{"formula": "Rh2FeSb", "sg": "I4/mmm", "case": "(101) surface, ending in half a plane of Sb over Rh", "xc": "r2SCAN meta-GGA", "outer atoms move out from slab middle (Sb) [Å]": 0.00}
{"formula": "Pd1 Sm1 Sn1", "sg": "Pnma", "case": "(001) facet, Sm-terminated, with PdSn beneath", "xc": "r2SCAN meta-GGA", "outer atoms move out from slab middle (Sm) [Å]": -0.36}
{"formula": "Br5 K1 Sn2", "sg": "I4/mcm", "case": "(001) facet, terminated by half a layer of K, with 2 Br beneath", "xc": "r2SCAN+rVV10", "outer atoms move out from slab middle (K) [Å]": -0.46}
{"formula": "Mg1 S2 Zn1", "sg": "Pna2₁", "case": "(100) facet, Mg1 S2 Zn1-terminated, with Mg1 S2 Zn1 beneath", "xc": "r2SCAN meta-GGA", "outer atoms move out from slab middle (S) [Å]": 0.12, "outer atoms move out from slab middle (Zn) [Å]": -0.55, "outer atoms move out from slab middle (Mg) [Å]": -0.40}
{"formula": "C₁₂H₁₆AgClN₄O₆", "sg": "P-42₁c", "case": "(001) facet, terminated by 2 H, with 2 H (out of H₂O₂), 2 C (out of C₂N₂), 2 H, C₂O (out of C₄O), half a layer of H, 2 C (out of C₄O), 2 N (out of C₂N₂), 2 O (out of H₂O₂) and AgCl beneath", "xc": "r2SCAN+rVV10", "outer atoms move out from slab middle (H) [Å]": -0.27}
{"formula": "Ag2 As2 Ba1 Ca1", "sg": "P-3m1", "case": "(01-12) facet, Ag-terminated, with As beneath", "xc": "r2SCAN+rVV10", "outer atoms move out from slab middle (Ag) [Å]": -0.15}
{"formula": "LiNbO3-type MgTiO3", "sg": "R3c", "case": "(11-20) surface, ending in O over O and O", "xc": "r2SCAN meta-GGA", "outer atoms move out from slab middle (O) [Å]": -0.08}
{"formula": "BaCa2Se3", "sg": "P-3m1", "case": "(10-12) surface, ending in BaCa2Se3 over BaCa2Se3", "xc": "r2SCAN+rVV10", "outer atoms move out from slab middle (Ca) [Å]": -0.17, "outer atoms move out from slab middle (Ba) [Å]": 0.14}
{"formula": "Ca1 Cu2 La2 O6", "sg": "I4/mmm", "case": "(101) facet, CuO-terminated, with O beneath", "xc": "r2SCAN meta-GGA", "outer atoms move out from slab middle (O) [Å]": -0.02, "outer atoms move out from slab middle (Cu) [Å]": -0.04}
{"formula": "Ba3 Ga4 O9", "sg": "P-1", "case": "(100) facet, O-terminated, with Ba, Ba, O and O beneath", "xc": "r2SCAN meta-GGA", "outer atoms move out from slab middle (O) [Å]": -0.09}
{"formula": "rhombohedral arsenic(III) telluride", "case": "(01-111) facet, Te-terminated, with As beneath", "xc": "r2SCAN+rVV10", "outer atoms move out from slab middle (Te) [Å]": -0.01}
{"formula": "LaIr2Ge2", "sg": "P4/nmm", "case": "(101) surface, ending in half a plane of La over IrGe", "xc": "r2SCAN meta-GGA", "outer atoms move out from slab middle (La) [Å]": -0.29}
{"formula": "Ba2 Bi2 O2 Se3", "sg": "C2/m", "case": "(20-1) facet, Se-terminated, with Bi beneath", "xc": "r2SCAN+rVV10", "outer atoms move out from slab middle (Se) [Å]": -0.13}
{"formula": "Li1 O2 Ru1", "sg": "Pnnm", "case": "(301) facet, Li1 O2 Ru1-terminated, with Li1 O2 Ru1 beneath", "xc": "r2SCAN meta-GGA", "outer atoms move out from slab middle (O) [Å]": 0.00, "outer atoms move out from slab middle (Li) [Å]": -0.03, "outer atoms move out from slab middle (Ru) [Å]": -0.24}
{"formula": "Al2 Si2 Sr1", "sg": "P-3m1", "case": "(0001) facet, Al-terminated, with Si beneath", "xc": "r2SCAN meta-GGA", "outer atoms move out from slab middle (Al) [Å]": -0.19}
{"formula": "beta-Ta", "sg": "P42/mnm", "case": "(110) surface, ending in 2 Ta over 2 Ta and 4 Ta", "xc": "r2SCAN meta-GGA", "outer atoms move out from slab middle (Ta) [Å]": -0.23}